r2SCAN+rVV10//rev-vdW-DF2 run on H loss from C6H6* to give H* and cyclic CCHCHCHCHCH* on Ru(10-11) (remark: not checked against measurements) finished: reaction energy (each species adsorbed separately) = -0.11 eV
LAK on r2SCAN geometries run on a-In–Ga–Zn–O with cation ratio In:Ga:Zn = 1:3:2, Ga atom (neighbours O at 1.82, 1.84 and 1.86 Å; nearest metal Ga at 3.04 Å; 1.7 Å from the defect) at an O vacancy (charge +1; the missing O was bonded to 3 Ga; nearest metals Ga at 1.7 Å, Ga at 1.8 Å, Ga at 1.9 Å, Zn at 3.5 Å and Zn at 3.5 Å) (remark: a learned potential made the glass; this form is never the stable one in HSE06) finished: net s spin on the atom (in its PAW sphere) = 0.027 electrons, net p spin on the atom (in its PAW sphere) = 0.041 electrons, net d spin on the atom (in its PAW sphere) = 0.013 electrons